Computed values

crystal, system, theory, remark, result
MoS2 monolayer with an H adatom density of 1.4 nm⁻², surface area of 1.40 nm² per cell, r2SCAN+rVV10, -, initial mean Bader charge of surface S later bonded to 1 added H -0.66 e; final-state mean Bader charge of surface sulfur bonded to 1 added H -0.47 e; pre-modification average S–Mo back-bond distance (bonds that remain unbroken) at surface S sites that bind 1 added H 2.403 Å; ⟨d(S–Mo)⟩ of the intact back bonds after modification for surface S bonded to 1 of the added H atoms 2.471 Å
OH-terminated a-SiO2 with 4.1 HF/nm² adsorbed (rearranged structure), surface area of 1.45 nm² per cell, r2SCAN+rVV10, "a rebuilt layer, which a real surface needn't reach; one patch of a glass that a learned potential made", initial mean Bader charge of surface O later bonded to 1 added H -1.58 e; final-state mean Bader charge of surface oxygen bonded to 1 added H -1.39 e; pre-modification average O–Si back-bond distance (bonds that remain unbroken) at surface O sites that bind 1 added H 1.628 Å; ⟨d(O–Si)⟩ of the intact back bonds after modification for surface O bonded to 1 of the added H atoms 1.618 Å
initially clean m-ZrO2(-111) with substitutional S_O at an areal density of 6.8 nm⁻², surface area of 1.33 nm² per cell, r2SCAN+rVV10, -, initial mean Bader charge of surface Zr later bonded to 2 added S 2.65 e; final-state mean Bader charge of surface zirconium bonded to 2 added S 2.50 e; pre-modification average Zr–O back-bond distance (bonds that remain unbroken) at surface Zr sites that bind 2 added S 2.149 Å; ⟨d(Zr–O)⟩ of the intact back bonds after modification for surface Zr bonded to 2 of the added S atoms 2.134 Å
"TiN(100), starting from the clean surface, with 5.6 N per nm² each exchanged for 3 Cl", surface area of 0.71 nm² per cell, r2SCAN+rVV10, "a rebuilt layer, which a real surface needn't reach", initial mean Bader charge of surface Ti later bonded to 1 added Cl 1.79 e; final-state mean Bader charge of surface titanium bonded to 1 added Cl 1.75 e; pre-modification average Ti–N back-bond distance (bonds that remain unbroken) at surface Ti sites that bind 1 added Cl 2.105 Å; ⟨d(Ti–N)⟩ of the intact back bonds after modification for surface Ti bonded to 1 of the added Cl atoms 2.089 Å
"InP(110) slab, initially bare, with H surface coverage of 12.2 atoms per square nanometre", surface area of 1.47 nm² per cell, r2SCAN+rVV10, "a rebuilt layer, which a real surface needn't reach", "mean q_Bader(In) before modification, lifted surface In bonded to 2 added H atoms 0.87 e; mean Bader charge on the modified surface, lifted In bonded to 2 added H 1.05 e; average length on the unmodified surface of the back bonds to P that stay intact, for surface In later lifted and bonded to 2 added H 2.509 Å; In–P bond length following modification, averaged over the intact back bonds of raised surface In bonded to 2 added H 2.638 Å"
"GaN(0001), with OH on three in four of the top Ga atoms and H2O on the rest, after replacing 2.9 OH per nm² by Cl", 1.05 nm² cell, r2SCAN+rVV10, the polar slab has an unscreened field; the starting surface has a lower form, initial mean Bader charge of surface Ga later bonded to 1 added Cl 1.74 e; final-state mean Bader charge of surface gallium bonded to 1 added Cl 1.66 e; pre-modification average Ga–N back-bond distance (bonds that remain unbroken) at surface Ga sites that bind 1 added Cl 1.948 Å; ⟨d(Ga–N)⟩ of the intact back bonds after modification for surface Ga bonded to 1 of the added Cl atoms 1.943 Å
"initially bare rutile TiO2(110), after adsorbing 0.9 HBr per nm²", 1.15 nm² cell, r2SCAN+rVV10, sensitive to the slab's thickness, initial mean Bader charge of surface O later bonded to 1 added H -1.04 e; final-state mean Bader charge of surface oxygen bonded to 1 added H -1.24 e; pre-modification average O–Ti back-bond distance (bonds that remain unbroken) at surface O sites that bind 1 added H 1.818 Å; ⟨d(O–Ti)⟩ of the intact back bonds after modification for surface O bonded to 1 of the added H atoms 2.003 Å
"F-substituted β-Si3N4(10-10) (4.5 N nm⁻² removed from the bare surface, 3 F added per N removed)", surface area of 1.32 nm² per cell, r2SCAN+rVV10, "a rebuilt layer, which a real surface needn't reach", "mean q_Bader(Si) before modification, lifted surface Si bonded to 1 added F atoms 3.20 e; mean Bader charge on the modified surface, lifted Si bonded to 1 added F 3.26 e; average length on the unmodified surface of the back bonds to N that stay intact, for surface Si later lifted and bonded to 1 added F 1.697 Å; Si–N bond length following modification, averaged over the intact back bonds of raised surface Si bonded to 1 added F 1.731 Å"
"AlN(0001), with NH2 on three in four of the top Al atoms and NH3 on the rest, after replacing 3.0 NH2 per nm² by Br", 1.00 nm² cell, r2SCAN+rVV10, "a rebuilt layer, which a real surface needn't reach; the polar slab has an unscreened field", "mean q_Bader(Al) before modification, lifted surface Al bonded to 1 added Br atoms 2.50 e; mean Bader charge on the modified surface, lifted Al bonded to 1 added Br 2.48 e"
"initially bare Ni(100), after adsorbing 8.3 N per nm²", 0.96 nm² cell, r2SCAN+rVV10, its electronic state is in doubt, "initial mean Bader charge of surface Ni later bonded to 2 added N -0.01 e; final-state mean Bader charge of surface nickel bonded to 2 added N 0.46 e; mean d(Ni–Ni) of intact back bonds, pre-modification, surface Ni receiving 2 added N 2.428 Å; avg. Ni-Ni back bond length, modified surface, intact bonds, surface Ni with 2 added N 2.487 Å"
initially clean wurtzite ZnO (10-10) with 3.0 O per nm² replaced by Cl at 2 Cl per O, surface area of 1.34 nm² per cell, r2SCAN+rVV10, "a rebuilt layer, which a real surface needn't reach", "mean q_Bader(Zn) before modification, lifted surface Zn bonded to 2 added Cl atoms 1.24 e; mean Bader charge on the modified surface, lifted Zn bonded to 2 added Cl 1.24 e"
"hydroxylated bixbyite In2O3(111), with 3.4 bridging OH per nm², after adsorbing 3.4 HCl per nm²", 1.78 nm² cell, r2SCAN+rVV10, "a rebuilt layer, which a real surface needn't reach", initial mean Bader charge of surface In later bonded to 1 added Cl 1.93 e; final-state mean Bader charge of surface indium bonded to 1 added Cl 1.93 e; pre-modification average In–O back-bond distance (bonds that remain unbroken) at surface In sites that bind 1 added Cl 2.182 Å; ⟨d(In–O)⟩ of the intact back bonds after modification for surface In bonded to 1 of the added Cl atoms 2.189 Å
"amorphous HfO2 with 6.7 OH per nm², after adsorbing 0.8 HCl per nm²", 1.20 nm² cell, r2SCAN+rVV10, "a rebuilt layer, which a real surface needn't reach; one patch of a glass that a learned potential made", initial mean Bader charge of surface O later bonded to 1 added H -1.26 e; final-state mean Bader charge of surface oxygen bonded to 1 added H -1.26 e
Si(110):H (one H per top Si atom) after 9.6 nm⁻² of the H is displaced by Br, surface area of 1.25 nm² per cell, r2SCAN+rVV10, "a rebuilt layer, which a real surface needn't reach", "initial mean Bader charge of surface Si later bonded to 1 added Br 0.50 e; final-state mean Bader charge of surface silicon bonded to 1 added Br 0.59 e; mean d(Si–Si) of intact back bonds, pre-modification, surface Si receiving 1 added Br 2.347 Å; avg. Si-Si back bond length, modified surface, intact bonds, surface Si with 1 added Br 2.345 Å"
clean Cu(111) surface after uptake of 18.2 S atoms/nm², surface area of 0.66 nm² per cell, r2SCAN+rVV10, "a rebuilt layer, which a real surface needn't reach", "initial mean Bader charge of surface Cu later bonded to 1 added S 0.02 e; final-state mean Bader charge of surface copper bonded to 1 added S 0.13 e; mean d(Cu–Cu) of intact back bonds, pre-modification, surface Cu receiving 1 added S 2.515 Å; avg. Cu-Cu back bond length, modified surface, intact bonds, surface Cu with 1 added S 2.537 Å"
"NiAl(110) slab, initially bare, with S surface coverage of 8.7 atoms per square nanometre", surface area of 0.92 nm² per cell, r2SCAN+rVV10, "a rebuilt layer, which a real surface needn't reach", initial mean Bader charge of surface Al later bonded to 1 added S 1.51 e; final-state mean Bader charge of surface aluminum bonded to 1 added S 1.97 e; pre-modification average Al–Ni back-bond distance (bonds that remain unbroken) at surface Al sites that bind 1 added S 2.510 Å; ⟨d(Al–Ni)⟩ of the intact back bonds after modification for surface Al bonded to 1 of the added S atoms 2.487 Å
"RuAl(110) slab, initially bare, with Br surface coverage of 1.0 atoms per square nanometre", surface area of 1.00 nm² per cell, r2SCAN+rVV10, r2SCAN+rVV10's magnetism here may be an artefact, initial mean Bader charge of surface Ru later bonded to 1 added Br -1.83 e; final-state mean Bader charge of surface ruthenium bonded to 1 added Br -1.59 e; pre-modification average Ru–Al back-bond distance (bonds that remain unbroken) at surface Ru sites that bind 1 added Br 2.577 Å; ⟨d(Ru–Al)⟩ of the intact back bonds after modification for surface Ru bonded to 1 of the added Br atoms 2.609 Å
"GaAs(110) slab, initially bare, with Cl surface coverage of 13.3 atoms per square nanometre", surface area of 1.35 nm² per cell, r2SCAN+rVV10, "a rebuilt layer, which a real surface needn't reach", initial mean Bader charge of surface Ga later bonded to 1 added Cl 0.73 e; final-state mean Bader charge of surface gallium bonded to 1 added Cl 0.95 e; pre-modification average Ga–As back-bond distance (bonds that remain unbroken) at surface Ga sites that bind 1 added Cl 2.460 Å; ⟨d(Ga–As)⟩ of the intact back bonds after modification for surface Ga bonded to 1 of the added Cl atoms 2.474 Å
"surface-hydroxylated hexagonal La2O3(0001) with a rearranged, OH-bearing structure, after adsorption of 6.7 × 10¹⁴ HCl molecules/cm²", surface area of 1.20 nm² per cell, r2SCAN+rVV10, "a rebuilt layer, which a real surface needn't reach", "mean q_Bader(La) before modification, lifted surface La bonded to 2 added Cl atoms 2.13 e; mean Bader charge on the modified surface, lifted La bonded to 2 added Cl 2.21 e; average length on the unmodified surface of the back bonds to O that stay intact, for surface La later lifted and bonded to 2 added Cl 2.470 Å; La–O bond length following modification, averaged over the intact back bonds of raised surface La bonded to 2 added Cl 2.495 Å"
clean Ag(100) surface after uptake of 3.0 Br atoms/nm², surface area of 1.33 nm² per cell, r2SCAN+rVV10, -, "initial mean Bader charge of surface Ag later bonded to 1 added Br -0.02 e; final-state mean Bader charge of surface silver bonded to 1 added Br 0.10 e; mean d(Ag–Ag) of intact back bonds, pre-modification, surface Ag receiving 1 added Br 2.870 Å; avg. Ag-Ag back bond length, modified surface, intact bonds, surface Ag with 1 added Br 2.875 Å"
"O-adsorbed Ge(100) (θ = 3.1 O/nm², clean starting surface: p(2×2), buckled dimers)", surface area of 1.28 nm² per cell, r2SCAN+rVV10, "a rebuilt layer, which a real surface needn't reach", "initial mean Bader charge of surface Ge later bonded to 1 added O 0.02 e; final-state mean Bader charge of surface germanium bonded to 1 added O 0.64 e; mean d(Ge–Ge) of intact back bonds, pre-modification, surface Ge receiving 1 added O 2.492 Å; avg. Ge-Ge back bond length, modified surface, intact bonds, surface Ge with 1 added O 2.502 Å"
"a rearranged form of bare β-Ga2O3(010), after adsorbing 2.9 H per nm²", 1.37 nm² cell, r2SCAN+rVV10, "a rebuilt layer, which a real surface needn't reach", initial mean Bader charge of surface Ga later bonded to 1 added H 1.95 e; final-state mean Bader charge of surface gallium bonded to 1 added H 1.65 e; pre-modification average Ga–O back-bond distance (bonds that remain unbroken) at surface Ga sites that bind 1 added H 2.003 Å; ⟨d(Ga–O)⟩ of the intact back bonds after modification for surface Ga bonded to 1 of the added H atoms 1.904 Å
(0001)-oriented α-Al2O3 with 15.3 HCl/nm² adsorbed on a previously adsorbate-free surface, surface area of 1.37 nm² per cell, r2SCAN+rVV10, "a rebuilt layer, which a real surface needn't reach", initial mean Bader charge of surface O later bonded to 1 added H -1.72 e; final-state mean Bader charge of surface oxygen bonded to 1 added H -1.52 e; pre-modification average O–Al back-bond distance (bonds that remain unbroken) at surface O sites that bind 1 added H 1.871 Å; ⟨d(O–Al)⟩ of the intact back bonds after modification for surface O bonded to 1 of the added H atoms 1.907 Å
"4H-SiC(0001), with one H on each top Si atom, after adsorbing 4.1 HCl per nm²", 0.98 nm² cell, r2SCAN+rVV10, "a rebuilt layer, which a real surface needn't reach; on the hexagonally stacked one of this polytype's two terraces", initial mean Bader charge of surface Si later bonded to 1 added Cl 2.87 e; final-state mean Bader charge of surface silicon bonded to 1 added Cl 2.94 e; pre-modification average Si–C back-bond distance (bonds that remain unbroken) at surface Si sites that bind 1 added Cl 1.879 Å; ⟨d(Si–C)⟩ of the intact back bonds after modification for surface Si bonded to 1 of the added Cl atoms 1.857 Å
clean W(110) surface after uptake of 1.2 H atoms/nm², surface area of 0.85 nm² per cell, r2SCAN+rVV10, -, "initial mean Bader charge of surface W later bonded to 1 added H -0.07 e; final-state mean Bader charge of surface tungsten bonded to 1 added H 0.09 e; mean d(W–W) of intact back bonds, pre-modification, surface W receiving 1 added H 2.717 Å; avg. W-W back bond length, modified surface, intact bonds, surface W with 1 added H 2.728 Å"
clean Al(100) surface after uptake of 3.1 O atoms/nm², surface area of 1.27 nm² per cell, r2SCAN+rVV10, "a rebuilt layer, which a real surface needn't reach", "initial mean Bader charge of surface Al later bonded to 1 added O 0.00 e; final-state mean Bader charge of surface aluminum bonded to 1 added O 0.63 e; mean d(Al–Al) of intact back bonds, pre-modification, surface Al receiving 1 added O 2.838 Å; avg. Al-Al back bond length, modified surface, intact bonds, surface Al with 1 added O 2.938 Å"
OH-terminated a-InGaZnO4 with 1.7 HCl/nm² adsorbed (rearranged structure), surface area of 1.16 nm² per cell, r2SCAN+rVV10, "a rebuilt layer, which a real surface needn't reach; one patch of a glass that a learned potential made", initial mean Bader charge of surface In later bonded to 1 added Cl 1.98 e; final-state mean Bader charge of surface indium bonded to 1 added Cl 1.92 e; pre-modification average In–O back-bond distance (bonds that remain unbroken) at surface In sites that bind 1 added Cl 2.209 Å; ⟨d(In–O)⟩ of the intact back bonds after modification for surface In bonded to 1 of the added Cl atoms 2.214 Å
"initially bare Si0.5Ge0.5(100), with buckled dimers (p(2×2)), after adsorbing 4.9 Br per nm²", surface area of 1.23 nm² per cell, r2SCAN+rVV10, one random arrangement of the alloy, "initial mean Bader charge of surface Ge later bonded to 1 added Br 0.06 e; final-state mean Bader charge of surface germanium bonded to 1 added Br 0.31 e; mean length of the intact back bonds to Ge, Si before the modification (surface Ge bonded to 1 Br of the added atoms) 2.500 Å; mean length of the intact back bonds to Ge, Si after the modification (surface Ge bonded to 1 Br of the added atoms) 2.453 Å"
initially clean MgO(100) with 11.4 adsorbed HF molecules per nm², surface area of 1.41 nm² per cell, r2SCAN+rVV10, "a rebuilt layer, which a real surface needn't reach", initial mean Bader charge of surface Mg later bonded to 1 added F 1.74 e; final-state mean Bader charge of surface magnesium bonded to 1 added F 1.75 e; pre-modification average Mg–O back-bond distance (bonds that remain unbroken) at surface Mg sites that bind 1 added F 2.102 Å; ⟨d(Mg–O)⟩ of the intact back bonds after modification for surface Mg bonded to 1 of the added F atoms 2.109 Å
"initially bare CoSi2(111), ending in a Si-Co-Si trilayer, after adsorbing 16.4 H per nm²", surface area of 1.10 nm² per cell, r2SCAN+rVV10, -, initial mean Bader charge of surface Co later bonded to 1 added H -1.02 e; final-state mean Bader charge of surface cobalt bonded to 1 added H -1.08 e; pre-modification average Co–Si back-bond distance (bonds that remain unbroken) at surface Co sites that bind 1 added H 2.287 Å; ⟨d(Co–Si)⟩ of the intact back bonds after modification for surface Co bonded to 1 of the added H atoms 2.282 Å
clean Ir(111) surface after uptake of 5.2 S atoms/nm², surface area of 0.76 nm² per cell, r2SCAN+rVV10, -, "initial mean Bader charge of surface Ir later bonded to 1 added S -0.07 e; final-state mean Bader charge of surface iridium bonded to 1 added S 0.07 e; mean d(Ir–Ir) of intact back bonds, pre-modification, surface Ir receiving 1 added S 2.699 Å; avg. Ir-Ir back bond length, modified surface, intact bonds, surface Ir with 1 added S 2.708 Å"